{"formula": "O vacancy near the interface of an amorphous HfO2 layer on a WS2 monolayer", "case": "interface 2, depth 5.1 Å into a-HfO2, 3 hafnium neighbors", "xc": "HISS", "remark": "one site in one model; shallow levels aren't counted; the defect moves or rebonds away from this site; a lower structure may be missing", "charge state stable throughout the bandgap of single-layer WS2 [e]": 2}